O vacancy near the monoclinic-HfO2(001)/amorphous-SiO2 interface, 3.4 Å deep in the a-SiO2 layer measured from interface 1, bonded to 2 Si; r2SCAN (remark: one site in one model; shallow levels aren't counted); stable charge state with the Fermi level at the VBM of monoclinic HfO2 2 e; stable charge state for a Fermi level at the conduction band bottom of monoclinic HfO2 0.00 e